Calculated properties

Task: estimate the PBE0+SOC result for tetragonal Zn3Cd2S4Se [I-4m2].
Answer: computed band gap 2.86 eV

Task: estimate the PBEsol result for rhombohedral Sn7S3Se4 [R3m] (remark: without LO-TO splitting).
Answer: highest Γ-point phonon frequency 220 cm⁻¹